First-principles data

1. C14H11BrClNO in P-1: r2SCAN + SOC valence spin splitting 0.00 meV, valence spin splitting coefficient α 0.00 eV Å, conduction spin splitting 0.00 meV, conduction spin splitting coefficient α 0.00 eV Å
2. YCm4N5 in I4/m: r²SCAN states at the Fermi level per eV per atom of its element (Y 4d) 0.052, states at the Fermi level per eV per atom of its element (Cm 6d) 0.054, states at the Fermi level per eV per atom of its element (Cm 5f) 0.036, states at the Fermi level per eV per atom of its element (N 2p) 0.071
3. iron selenide Fe3Se8 in R-3: r²SCAN field gradient Vzz (Fe) 12.2 ×10²¹ V/m², field gradient's asymmetry (Fe) 0.24
4. Cs3Te22 in I4/m: r2SCAN+rVV10 mean Bader charge (Cs) 0.79 e, mean Bader charge (Te) -0.11 e
5. Fe8O9 in P-1: r2SCAN+U energy above hull 46 meV/atom, density 5.47 g/cm³
6. Ra2YbNbO6 in Fm-3m: r²SCAN mean electron mass 14.00 electron masses
7. Nb2Co3Pt2 intermetallic in C2/m: r²SCAN plasma frequency 3.28 eV, rms Fermi velocity 3.02 ×10⁵ m/s, resistivity times mean free path 15.5 ×10⁻¹⁶ Ω m², lowest plasma frequency 2.60 eV, highest plasma frequency 3.90 eV, resistivity times mean free path along best axis 11.2 ×10⁻¹⁶ Ω m²
8. KBi(C2O4)2·5H2O in Fdd2: r2SCAN+rVV10 mean Bader basin volume (K) 19.8 Å³, mean Bader basin volume (Bi) 16.4 Å³, mean Bader basin volume (H) 2.0 Å³, mean Bader basin volume (C) 4.8 Å³, mean Bader basin volume (O) 17.1 Å³